Calculations on PdHfSi in P-62m with PET-OMat-S (machine-learned potential) (remark: without LO-TO splitting) yield a highest Γ-point phonon frequency of 340 cm^-1. Calculations on a Zr atom occupying a W lattice site (Zr_{W}) in beta-tungsten monoboride (1 in every 14 substituted) with r2SCAN+SOC (remark: doubtful: it includes the strain energy of another functional's geometry) yield a substitution energy E_sub of -1.14 eV. Calculations on a Si atom occupying a Ge lattice site (Si_{Ge}) (site 1 of 3) in AlZn3La2Ge4 in C222 (1 in every 12 substituted) with r²SCAN yield an a-axis length of 6.385 angstrom, a lattice constant b of 6.429 angstrom, a length of lattice vector c of 9.815 angstrom, a mean dopant–neighbour distance over the 4 closest atoms of 2.511 angstrom and a lattice volume change on a per-atom basis of -0.464 %. With PBEsol, we obtain for an Ag atom occupying an Au lattice site (Ag_{Au}) (next to 3 Mg and 6 Sc) in AuScMg in P-62m (1 in every 9 substituted) a D(E) averaged from about 0.4 eV below to about 0.4 eV above EF of 0.821 states/eV per atom. Calculations on a slab model of the (100) surface of SnTe5 (t ≈ 11 Å, outermost Te atoms replaced with Se) with LDA yield a WF of 5.68 eV. Calculations on a neutral Se-site vacancy (V_{Se}) (next to 1 Cu, 1 Sc and 2 Zr) in ZrCuScSe4 in Imma (28 atoms/cell) with PBEsol yield a calculated occupied-unoccupied gap of 0.000 eV. Calculations on a Sn atom occupying a Ga lattice site (Sn_{Ga}) in Al5GaSb6 in R3 (1 in every 4 substituted) with PBEsol yield a substitution energy E_sub of 0.91 eV. With v2-sregTM, we obtain for a slab model of the (100) surface of HfSc5N4 (~13 Å thick, indexed on the ordered crystal's axes, outermost Sc replaced by Bi) a D(E) averaged from about 0.2 eV below to about 0.2 eV above EF of 0.217 states/eV per atom. Calculations on Cd3Sn4HgTe8 in C2/m with TM yield a D(E) averaged from about 0.4 eV below to about 0.4 eV above EF of 0.315 states/eV per atom. With PBEsol, we obtain for neutral antisite Al on the Nb sublattice (Al_{Nb}) in D022 niobium trialuminide in I4/mmm (36 atoms/cell) a D(E) averaged from about 0.4 eV below to about 0.4 eV above EF of 0.269 states/eV per atom. Calculations on neutral antisite S on the Se sublattice (S_{Se}) (site 3 of 3) in ZrHf3S5Se3 in P3m1 (36 atoms/cell) with HSE06+D3(BJ) yield a calculated largest Eg near the Fermi energy of 1.000 eV and a calculated occupied-unoccupied gap of 1.000 eV. With r²SCAN, we obtain for a P atom occupying a N lattice site (P_{N}) (next to 6 Nb) in Nb3ZrN4 in P-6m2 (1 in every 16 substituted) a D(E) averaged from about 0.4 eV below to about 0.4 eV above EF of 0.280 states/eV per atom. Calculations on a Co atom occupying a Si lattice site (Co_{Si}) (site 1 of 3) in pentatantalum trisilicide in Fmmm (1 in every 12 substituted) with MS-PBEl yield a D(E) averaged from about 0.4 eV below to about 0.4 eV above EF of 0.407 states/eV per atom. With HISS, we obtain for a neutral O interstitial in ScInGaN3 in C2 (36-atom cell) a calculated largest Eg near the Fermi energy of 3.864 eV and a calculated occupied-unoccupied gap of 3.864 eV. Calculations on ilmenite-type zinc metatitanate in R-3 with LDA yield a calculated largest Eg near the Fermi energy of 3.158 eV and a calculated occupied-unoccupied gap of 3.158 eV. In experiments on it, the band gap is 3.1 eV. Calculations on Sb substituting for Bi in cubic K3Bi in Fm-3m (1 in 8) with vdW-DF (remark: doubtful: it includes the strain energy of another functional's geometry) yield a substitution energy E_sub of -0.17 eV. With optB88-vdW, we obtain for Sc8Si3Te4Se in R-3m a D(E) averaged from about 0.4 eV below to about 0.4 eV above EF of 0.368 states/eV per atom. With HSE06, we obtain for the Cu5Au(1 0 0) surface in Cmmm (film thickness 3.7 Å) a calculated Eg of 0.00 eV. Calculations on NiZnMg2O4 in Cmmm with rigid-ion Morse (force field) (remark: not the ground state) yield a polycrystalline transverse sound velocity of 4.508 km s⁻¹ and a Debye temperature from elastic constants of 708.0 K. Calculations on a Pb atom occupying a Sn lattice site (Pb_{Sn}) in SnHgAg2STe3 in Cm (1 in every 4 substituted) with r²SCAN yield an a-axis length of 8.840 angstrom, a lattice constant b of 9.038 angstrom, a length of lattice vector c of 7.689 angstrom, a mean dopant–neighbour distance over the 4 closest atoms of 2.819 angstrom and a lattice volume change on a per-atom basis of 0.664 %. Calculations on Al2Sc3YN6 in Cm with r²SCAN yield a volume per atom of 11.0 Å3/atom. With r²SCAN, we obtain for barium metatantalate in P-31m a calculated Eg of 4.80 eV. When BaTa2O6 (orthorhombic) is measured, the band gap is 4.1 eV. With PBEsol, we obtain for a Na atom occupying a Mo lattice site (Na_{Mo}) in WC-type molybdenum mononitride (1 in every 27 substituted) (remark: doubtful) a substitution energy E_sub of -0.23 eV. With rMS-RPBEl, we obtain for Co substituting for Rh (site 4 of 4) in W2Rh9Zn in P4/mmm (11.1% Co) a D(E) averaged from about 0.4 eV below to about 0.4 eV above EF of 0.757 states/eV per atom. Calculations on Zn5Pd in Amm2 with vdW-DF3-opt1 yield a D(E) averaged from about 0.2 eV below to about 0.2 eV above EF of 0.270 states/eV per atom. With GW (G₀W₀@r2SCAN), we obtain for ZnSn7O8 in Amm2 a calculated largest Eg near the Fermi energy of 1.214 eV and a calculated occupied-unoccupied gap of 1.214 eV. Calculations on Sb substituting for Ge in La2Rh3Ge in P63/mmc (1 in 6) with r²SCAN yield an a-axis length of 5.689 angstrom, a length of lattice vector c of 8.235 angstrom, a mean dopant–neighbour distance over the 6 closest atoms of 2.737 angstrom and a lattice volume change on a per-atom basis of 1.155 %. Calculations on a Zr atom occupying a Sc lattice site (Zr_{Sc}) (site 3 of 3) in Cu4Sc3Y in P4/mmm (1 in every 12 substituted) with r2SCAN+SOC yield a substitution energy E_sub of 0.27 eV. Calculations on the (010) surface of Ag2SnSe3 in Imm2 (6.3 Å film) with HSE06 (remark: doubtful: it includes the strain energy of another functional's geometry) yield a specific surface energy of 0.16 J m-2. With PET-OMAD-S (machine-learned potential), we obtain for a neutral C-site vacancy (V_{C}) (next to 3 Hf and 3 Ti) in TiWHf2C4 in R3m (32-site supercell, all Δμ = 0 relative to the elemental phases) a ΔEf of 1.10 eV. Calculations on a Zn atom occupying an Al lattice site (Zn_{Al}) (site 3 of 5) in Al9PtMo2 in R3 (1 in every 36 substituted) with PET-MAD-S 1.6 (machine-learned potential) yield a substitution energy E_sub of 0.50 eV. With LDA, we obtain for a Hf atom occupying a Cu lattice site (Hf_{Cu}) in chalcopyrite copper gallium sulfide (1 in every 8 substituted) (remark: doubtful) a net magnetic moment of the simulation cell (spin only) of 1.063 Bohr magnetons.